Computed values

| Crystal | Space group | Functional | Result |
|---|---|---|---|
| MoRb2Se2S | C2/m, monoclinic | r2SCAN+rVV10 | hole effective mass along the b axis 1.9 mₑ; m_h at 3° to the (100) plane normal 3.8 mₑ; hole band mass in a direction inclined at 3° to [001] 4.8 mₑ |
| Tb3NS3 | Pnma, orthorhombic | r2SCAN | shear modulus G 37.4 GPa; Young's modulus E 96.0 GPa; Poisson coefficient 0.28; crystal density 6.56 g/cm^3; hydrostatic bulk modulus 71.5 GPa; universal anisotropy index A^U 0.47 |